formula	symmetry	system	expt.	functional	remark	result
SrAl2As2	P63/mmc	(11-20) surface, 4.0 Å film	-	DFT (PBEsol)	-	E_vac − E_CBM 2.95 eV
tetragonal Al2AgLiS4	I-42m, No. 121	neutral Al antisite on the Ag site, 40-atom cell	-	r2SCAN meta-GGA	-	theoretical widest band gap in the vicinity of the Fermi level 1.849 eV; theoretical energy separation between the highest filled and lowest empty states 0.910 eV
monoclinic ordered Ga0.4Al0.6As	Cm, No. 8	(010) surface plane, 6.0 Å film	-	r²SCAN+D3(BJ)	-	E_vac − E_CBM 4.88 eV
RbNaSe	P4/nmm	(100) surface, 4.8 Å film	-	HSEsol	doubtful: it includes the strain energy of another functional's geometry	specific surface energy 0.27 J m⁻²
ScTiIr	P31m	neutral Ir vacancy (9-fold site), 27-atom cell	-	PBEsol+DMFT	-	max. long-lived d moment (PM state) 0.238 μB; max. instantaneous d moment 1.651 μB
orthorhombic potassium cuprate(III)	Cmcm, No. 63	(100) surface plane, 4.5 Å film	-	HSE06 hybrid DFT	-	specific surface energy 0.20 J m⁻²
monoclinic AlInSc4N6	P2/m, No. 10	neutral vacancy on the N sublattice (site 2 of 4), 24-atom cell, from the pure elements	-	HSE06 hybrid DFT	doubtful: it includes the strain energy of another functional's geometry	energy of formation 3.03 eV
trigonal InAgAu2Co	P3m1, No. 156	-	-	r2SCAN meta-GGA	-	volume 18.9 Å^3/atom
orthorhombic Ti5Si	Cmmm, No. 65	Mn substituting for Ti (site 1 of 3), 1 in 30	-	WC	-	electronic density of states near the Fermi level (within about 0.4 eV) 1.320 states/eV per atom
CoAl6Si2	P31m	neutral Al-on-Si antisite, 27-atom cell	-	optB86b-vdW	-	electronic density of states near the Fermi level (within about 0.4 eV) 0.264 states/eV per atom
rhombohedral perovskite potassium niobate	-	Mg substituting for Nb, 14.3% Mg	-	DFT-LDA	doubtful: the k-mesh, or the interpolation on it, may be too coarse	cell spin magnetic moment 0.996 μB; largest on-site spin moment 0.037 μB
tetragonal W2VGe3Si3	I4mm, No. 107	(110) surface plane, 9.1 Å film	-	r2SCAN meta-GGA	-	work function φ 4.27 eV
TiTaW	P3m1	Mn substituting for Ta, 1 in 9	-	DFT (PBEsol)	-	electronic density of states near the Fermi level (within about 0.4 eV) 1.129 states/eV per atom
Ti4Nb3Pd	Pmmm	neutral Nb vacancy (8-fold site), 32-atom cell	-	r²SCAN+SOC	-	electronic density of states near the Fermi level (within about 0.4 eV) 1.264 states/eV per atom
tetragonal Ag3Au12Pd	P4/mmm, No. 123	neutral Au antisite on the Ag site (site 2 of 2), 32-atom cell	-	r2SCAN meta-GGA	-	electronic density of states near the Fermi level (within about 0.4 eV) 0.294 states/eV per atom
GeO2	Pnma	(100) surface, 9.7 Å film	bulk GeO2 (amorphous): optical gap 5.6 eV (absorption edge, fused glass)	HSE06 hybrid DFT	-	theoretical band gap E_g 4.59 eV
rhombohedral Cu6Ni6MnSc3	R3, No. 146	-	-	r2SCAN meta-GGA	-	theoretical band gap E_g 0.00 eV
hexagonal NiRu3	P-6m2, No. 187	(11-20) surface plane, 6.7 Å film	-	r2SCAN meta-GGA	-	electronic density of states near the Fermi level (within about 0.2 eV) 1.352 states/eV per atom
huntite-type Fe3LaB4O12	-	S substituting for O (site 3 of 3), 8.33% S	-	r2SCAN meta-GGA	not the ground state	cell spin magnetic moment 15 μB; largest on-site spin moment 4.071 μB
monoclinic ZnLa2Si	P2_1/m, No. 11	-	-	r2SCAN meta-GGA	-	electronic density of states near the Fermi level (within about 0.4 eV) 0.864 states/eV per atom
orthorhombic Ru2SrGe2	Fddd, No. 70	(001) surface plane, 9.7 Å film	-	PBEsol+DMFT	-	max. long-lived d moment (PM state) 0.442 μB; max. instantaneous d moment 1.510 μB; m*/m_band 1.383
orthorhombic MoHf2C2N	Imm2, No. 44	-	-	TM	-	electronic density of states near the Fermi level (within about 0.4 eV) 0.347 states/eV per atom
monoclinic ordered Zn0.5Hg0.5Se	Cm, No. 8	-	-	r2SCAN meta-GGA	-	ΔE_f -0.53 eV/atom
cubic lanthanum stannate	Fd-3m, No. 227	Cd substituting for Sn, 1 in 8	-	HSE06 hybrid DFT	-	lattice parameter along the a axis 10.73 Å; average distance from the impurity site to the 6 nearest atoms 2.187 Å; volume change per atom 0.799 %